DFT results

Within DFT-r2SCAN, Bi1 Br1 O2 Sr1 (Cmcm) is found to have an electrons per atom (filled shells, Bi 6s) of 1.7, a band centre from the valence band top (filled shells, Bi 6s) of -8.11 eV, an electrons per atom (filled shells, Bi 6p) of 1.5, a band centre from the valence band top (filled shells, Bi 6p) of -3.04 eV, an electrons per atom (filled shells, O 2p) of 5.1 and a band centre from the valence band top (filled shells, O 2p) of -1.97 eV.
Ag5 Au1 Te6 (P1̄) was studied in r²SCAN+rVV10, where its electrons per atom (filled shells, Te 5p) equals 4.5 and its band centre from the Fermi level (filled shells, Te 5p) equals -2.95 eV.
Within r²SCAN+rVV10, CaY3Te4 (Cmmm) is found to have an electrons per atom (filled shells, Y 4d) of 2.3, an electrons per atom (filled shells, Te 5s) of 1.7, a band centre from the Fermi level (filled shells, Te 5s) of -12.88 eV, an electrons per atom (filled shells, Te 5p) of 4.7 and a band centre from the Fermi level (filled shells, Te 5p) of -4.54 eV.
Ag2 Ge1 In1 Sr1 (Imm2) was studied in DFT-r2SCAN, where its electrons per atom (filled shells, Ag 4d) equals 9.8, its band centre from the Fermi level (filled shells, Ag 4d) equals -5.01 eV, its electrons per atom (filled shells, In 5s) equals 1.3, its band centre from the Fermi level (filled shells, In 5s) equals -5.53 eV, its electrons per atom (filled shells, In 5p) equals 2.4 and its band centre from the Fermi level (filled shells, In 5p) equals -2.85 eV.
Within DFT-r2SCAN, PtPS (P213) is found to have an electrons per atom (filled shells, Pt 5d) of 8.7, a band centre from the Fermi level (filled shells, Pt 5d) of -4.74 eV, an electrons per atom (filled shells, P 3p) of 3.2, a band centre from the Fermi level (filled shells, P 3p) of -5.66 eV, an electrons per atom (filled shells, S 3p) of 4.4 and a band centre from the Fermi level (filled shells, S 3p) of -5.37 eV.
HoHg (Pm-3m) was studied in DFT-r2SCAN, where its electrons per atom (filled shells, Ho 5d) equals 2.4, its band centre from the Fermi level (filled shells, Ho 5d) equals -2.25 eV, its electrons per atom (filled shells, Hg 5d) equals 9.8 and its band centre from the Fermi level (filled shells, Hg 5d) equals -7.87 eV.
Sc12Cu5In (Immm) was studied in DFT-r2SCAN, where its electrons per atom (filled shells, Sc 3d) equals 1.8, its band centre from the Fermi level (filled shells, Sc 3d) equals -1.24 eV, its electrons per atom (filled shells, Cu 3d) equals 9.6, its band centre from the Fermi level (filled shells, Cu 3d) equals -3.57 eV, its electrons per atom (filled shells, In 5s) equals 1.3 and its band centre from the Fermi level (filled shells, In 5s) equals -5.90 eV.
Ag2AuBr6 (P21/c) was studied in r²SCAN+rVV10, where its electrons per atom (filled shells, Ag 4d) equals 9.7, its band centre from the Fermi level (filled shells, Ag 4d) equals -3.42 eV, its electrons per atom (filled shells, Au 5d) equals 9.2, its band centre from the Fermi level (filled shells, Au 5d) equals -4.66 eV, its electrons per atom (filled shells, Br 4p) equals 5.3 and its band centre from the Fermi level (filled shells, Br 4p) equals -2.79 eV.
Ca1 Np1 S4 Tl2 (P2/m) was studied in r²SCAN+rVV10, where its electrons per atom (filled shells, Tl 6s) equals 1.9, its band centre from the valence band top (filled shells, Tl 6s) equals -4.40 eV, its electrons per atom (filled shells, Tl 6p) equals 0.9, its electrons per atom (filled shells, Np 6d) equals 2.3, its electrons per atom (filled shells, Np 5f) equals 3.9 and its band centre from the valence band top (filled shells, Np 5f) equals -1.05 eV.
Cs3 F6 Tl1 (I4/mmm) was studied in DFT-r2SCAN, where its electrons per atom (filled shells, F 2p) equals 5.7 and its band centre from the valence band top (filled shells, F 2p) equals -1.53 eV.
Within DFT-r2SCAN, Ag1 Cu4 Sb3 Sr2 (P4̄m2) is found to have an electrons per atom (filled shells, Sb 5p) of 4.4 and a band centre from the Fermi level (filled shells, Sb 5p) of -3.18 eV.
Rh6 V1 W1 (P4/mmm) was studied in DFT-r2SCAN, where its electrons per atom (filled shells, V 3d) equals 3.7, its band centre from the Fermi level (filled shells, V 3d) equals -2.57 eV, its electrons per atom (filled shells, W 5d) equals 4.7, its band centre from the Fermi level (filled shells, W 5d) equals -3.78 eV, its electrons per atom (filled shells, Rh 4d) equals 8.2 and its band centre from the Fermi level (filled shells, Rh 4d) equals -3.38 eV.
Within DFT-r2SCAN, Co1 Ga4 Ni3 (I4/mmm) is found to have an electrons per atom (filled shells, Co 3d) of 7.9, a band centre from the Fermi level (filled shells, Co 3d) of -2.37 eV, an electrons per atom (filled shells, Ni 3d) of 8.9, a band centre from the Fermi level (filled shells, Ni 3d) of -2.30 eV, an electrons per atom (filled shells, Ga 4s) of 1.1 and a band centre from the Fermi level (filled shells, Ga 4s) of -7.95 eV.
Sr2Pt4GaSb3 (P-4m2) was studied in DFT-r2SCAN, where its electrons per atom (filled shells, Sb 5s) equals 1.6, its band centre from the Fermi level (filled shells, Sb 5s) equals -10.23 eV, its electrons per atom (filled shells, Sb 5p) equals 3.6 and its band centre from the Fermi level (filled shells, Sb 5p) equals -3.99 eV.
Ge1 Ni1 Tm1 (Pnma) was studied in DFT-r2SCAN, where its electrons per atom (filled shells, Tm 5d) equals 2.2, its band centre from the Fermi level (filled shells, Tm 5d) equals -2.81 eV, its electrons per atom (filled shells, Ni 3d) equals 8.8, its band centre from the Fermi level (filled shells, Ni 3d) equals -1.92 eV, its electrons per atom (filled shells, Ge 4s) equals 1.3 and its band centre from the Fermi level (filled shells, Ge 4s) equals -9.08 eV.
Within r²SCAN+rVV10, C28H30O2S2 (P-1) is found to have an electrons per atom (filled shells, S 3p) of 3.8 and a band centre from the valence band top (filled shells, S 3p) of -4.33 eV.
Cu1 Gd2 Na1 S4 (Cmcm) was studied in DFT-r2SCAN, where its electrons per atom (filled shells, Gd 5d) equals 1.9, its electrons per atom (filled shells, Gd 4f) equals 7.1, its band centre from the valence band top (filled shells, Gd 4f) equals -4.75 eV, its electrons per atom (filled shells, Cu 3d) equals 9.7, its band centre from the valence band top (filled shells, Cu 3d) equals -1.81 eV and its electrons per atom (filled shells, S 3p) equals 4.8.
Within DFT-r2SCAN, cubic Ag₂O is found to have an electrons per atom (filled shells, Ag 4d) of 9.7, a band centre from the valence band top (filled shells, Ag 4d) of -3.36 eV, an electrons per atom (filled shells, O 2p) of 5.1 and a band centre from the valence band top (filled shells, O 2p) of -4.23 eV.
Within DFT-r2SCAN, Ba3 Cl2 Dy2 O5 (I4/mmm) is found to have an electrons per atom (filled shells, Cl 3p) of 5.7 and a band centre from the valence band top (filled shells, Cl 3p) of -2.76 eV.
Within DFT-r2SCAN, Al12 Ga1 Y4 (Im3̄m) is found to have an electrons per atom (filled shells, Al 3p) of 2.1 and a band centre from the Fermi level (filled shells, Al 3p) of -3.50 eV.
Within DFT-r2SCAN, BaSr9Ca2 (P4/mmm) is found to have an electrons per atom (filled shells, Ba 5p) of 6.0 and a band centre from the Fermi level (filled shells, Ba 5p) of -14.75 eV.
Ni2Sc3B2N3 (I4/mmm) was studied in DFT-r2SCAN, where its electrons per atom (filled shells, N 2p) equals 4.2 and its band centre from the Fermi level (filled shells, N 2p) equals -4.67 eV.
Within r²SCAN+U+rVV10, Ge1 I6 Tl1 V1 (P312) is found to have an electrons per atom (filled shells, V 3d) of 3.7, a band centre from the valence band top (filled shells, V 3d) of -1.09 eV, an electrons per atom (filled shells, I 5p) of 5.2 and a band centre from the valence band top (filled shells, I 5p) of -2.02 eV.
Ba3 Mg2 O12 Sr1 Te2 (R3m) was studied in DFT-r2SCAN, where its electrons per atom (filled shells, Ba 5p) equals 5.9, its band centre from the valence band top (filled shells, Ba 5p) equals -10.12 eV, its electrons per atom (filled shells, Te 5s) equals 0.7, its band centre from the valence band top (filled shells, Te 5s) equals -9.13 eV, its electrons per atom (filled shells, Te 5p) equals 1.2 and its band centre from the valence band top (filled shells, Te 5p) equals -5.14 eV.